First-principles data

Compound  Symmetry  Theory  Remark  Result
Sc6CN2S3  C2/m  r²SCAN  -  real dielectric function ε_1(633 nm) 5.1; ε_2 at 633 nm 2.7
Y4MgAgZn2  R-3m  r²SCAN  -  density of states at the Fermi level 0.72 per eV per atom
AuLa3O  Cmcm, no. 63  r2SCAN+rVV10  -  calculated VBM–CBM gap 0.00 eV
Ga3Rh4Mg2  C2/m, no. 12  r²SCAN  -  interband ε_2 at 3 eV 11; interband ε_2 at 5 eV 7.7
Sn2Y6TeSe3  C2/m, no. 12  r2SCAN+rVV10  metallic, and in good metals electrons carry most of the heat  Pugh's ratio B/G 1.65; longitudinal wave velocity 4.60 km s⁻¹; transverse elastic wave velocity v_t 2.66 km s⁻¹; average sound velocity 2.96 km s⁻¹; Debye temperature 294 K; theoretical minimum κ_L 0.62 W/(m·K)
BiPtBa2N  P4/mmm, no. 123  r2SCAN+rVV10  -  plasma frequency 4.32 eV; root-mean-square Fermi velocity 8.77 ×10⁵ m/s; ρ_0 × λ 23.3 ×10⁻¹⁶ Ω m²; minimum plasma frequency 0.86 eV; maximum Drude plasma frequency 7.39 eV; resistivity × MFP along the best axis 8.02 ×10⁻¹⁶ Ω m²
Tb5Br8  C2/m, no. 12  r2SCAN+rVV10  -  second-order elastic constant C44 17.3 GPa; second-order elastic constant C55 14.5 GPa; second-order elastic constant C66 13.6 GPa; second-order elastic constant C15 5.2 GPa; second-order elastic constant C25 6.1 GPa; second-order elastic constant C35 1.0 GPa
PuLa2LiS5  Cmc2_1, no. 36  r²SCAN  -  calculated VBM–CBM gap 0.47 eV
Co5HfY4  P4/mmm, no. 123  r²SCAN  -  plasma frequency 2.75 eV; root-mean-square Fermi velocity 3.59 ×10⁵ m/s; ρ_0 × λ 24.9 ×10⁻¹⁶ Ω m²; minimum plasma frequency 1.83 eV; maximum Drude plasma frequency 3.11 eV; resistivity × MFP along the best axis 19.5 ×10⁻¹⁶ Ω m²
Ca4AgAl  P4/mmm  r²SCAN  -  principal component of the electric field gradient at the silver site -1.66 ×10²¹ V/m²; asymmetry parameter η of the Ag EFG tensor 0.00; principal component of the electric field gradient at the aluminum site -1.25 ×10²¹ V/m²; asymmetry parameter η of the Al EFG tensor 0.00; magnitude of C_Q(Al) 4.43 MHz; highest-frequency Al NQR line 1.33 MHz
Ba2HfSe3S  Immm  r2SCAN+rVV10  -  calculated lowest direct bandgap 0.99 eV; calculated band-gap energy (incl. SOC) 0.85 eV
C16H13ClFN3O2S  P-1, no. 2  r2SCAN+rVV10  -  avg. Bader vol. (C) 9.9 Å³; avg. Bader vol. (H) 6.3 Å³; avg. Bader vol. (O) 18.0 Å³; avg. Bader vol. (N) 14.3 Å³; avg. Bader vol. (S) 5.3 Å³; avg. Bader vol. (Cl) 28.0 Å³